Q: What does DFT-r2SCAN give for Ba3MgSi8 (R32)?
A: The formation energy per atom is -0.28 eV per atom.

Q: What does r2SCAN+rVV10, from the Fermi surface give for LiZr3Te6 (P-3m1)?
A: The ⟨ħω_p⟩ is 2.51 eV.

Task: estimate the Meep, on r2SCAN with the gap of HSE06 result for WO3 (P4/nmm).
Answer: wire grid polarizer contrast ratio at 365 nm 6.9 dB and wire-grid polarizer transmittance at 365 nm 83 %

Q: What does DFT-r2SCAN give for Ba2ScAs2 (Ibam)?
A: The median-to-maximum ratio of the plasma frequencies along the three principal axes is 0.98, the flat-surface absorptance averaged over the solar spectrum is 73 %, the luminous transmittance in daylight (10 nm film) is 65 %, the −ε1/ε2 at 633 nm is 0.00, the spectral reflectance at 633 nm is 24 % and the ΔR between polarizations at 633 nm is 8 points.